We ran r2SCAN ΔSCF on r2SCAN+rVV10 geometries on a surface Zn atom (bonded to 3 O, and to F of the adsorbate; 1.4 Å below the adsorbate-free surface's top heavy atom) beside reacted NF3 (split into FNO (with O from the slab, with no bond to the surface), F (on Ga and Zn) and F (on Ga)) on amorphous InGaZnO4 with 6.9 OH per nm² (coverage 0.86 per nm²) (remark: its lab check passed, but had no case like this; one small patch, and a learned potential made the glass; the surface is metastable, as it has a lower form; its calibration, in a metal, may not carry over; other products may be lower) and found that its Zn 2p3/2 core ionization energy (relative to the vacuum level of the surface with no adsorbate, calibrated using one experimental peak) is 1026.61 eV.